W solutes at the symmetric Σ3 (111)[1-10] tilt boundary in bcc Mo, on Mo sites, solute coverage 2.91 atoms/nm² by PBEsol + Landauer transport (remark: the same calculation in r2SCAN missed its lab check on pure metals' clean boundaries; the solute hardly binds there; the solute's site lies off the boundary plane; may not be converged) -> change in specific resistance relative to the clean grain boundary 0.013 fΩ m², Sharvin-corrected specific resistance 0.785 fΩ m², average reflection probability R 49.6 %, specific Landauer conductance (per unit area) 0.6312 ×10¹⁵ S/m²
Sc at the (221)[1-10] Σ9 STGB of fcc Cu, on Cu sites, solute coverage 2.61 atoms/nm² by LAK + Landauer transport (remark: the same calculation in r2SCAN missed its lab check on pure metals' clean boundaries; the solute changed the boundary's structure; may not be converged) -> change in specific resistance relative to the clean grain boundary 0.121 fΩ m², Sharvin-corrected specific resistance 0.376 fΩ m², average reflection probability R 30.0 %, specific Landauer conductance (per unit area) 0.7968 ×10¹⁵ S/m²
W at the (11-21)[1-100] symmetric tilt grain boundary in hcp Ru, substituting for Ru, 4.77 solute atoms per nm² by LAK + Landauer transport (remark: the same calculation in r2SCAN missed its lab check on pure metals' clean boundaries; may not be converged) -> change in specific resistance relative to the clean grain boundary 0.131 fΩ m², Sharvin-corrected specific resistance 0.529 fΩ m², average reflection probability R 45.4 %, specific Landauer conductance (per unit area) 0.8586 ×10¹⁵ S/m²